First-principles data

Task: estimate the HSE result for the Be_C-Al_C associate in diamond (C) (charge +1, spin 1, about C3v symmetry, nucleus: Be with 6 C at 1.66 to 1.85 Å and 1 Al at 1.94 Å, part of the defect, 3.46 Å from the atom with the most spin).
Answer: smallest-magnitude principal ⁹Be hyperfine value 0.67 MHz, intermediate-magnitude principal ⁹Be hyperfine value 0.67 MHz and largest in absolute value of the three ⁹Be principal hyperfine couplings 0.82 MHz

Task: estimate the HSE result for the Be_Ga defect in beta-Ga2O3 in C2/m, No. 12 (charge 0, spin 1/2, on the Ga site with 4 O at a mean 1.84 Å, about Cs symmetry, nucleus: Be with 3 O at 1.60 to 1.65 Å, part of the defect, 1.98 Å from the atom with the most spin).
Answer: smallest-magnitude principal ⁹Be hyperfine value 0.04 MHz, intermediate-magnitude principal ⁹Be hyperfine value 3.07 MHz and largest in absolute value of the three ⁹Be principal hyperfine couplings 3.11 MHz